First-principles data

## MgZr₂Pt (110) (P4mm, no. 99), 4.7 Å slab
GGA-PBEsol results
DOS within ~0.2 eV of EF: 1.182 states/eV per atom

## stannite CFTS
GGA-PBEsol results
remark: not the ground state
DOS within ~0.2 eV of EF: 0.399 states/eV per atom
spin polarization ratio near the Fermi energy: -49.14 %
max. atomic spin moment ms: 2.911 μ_B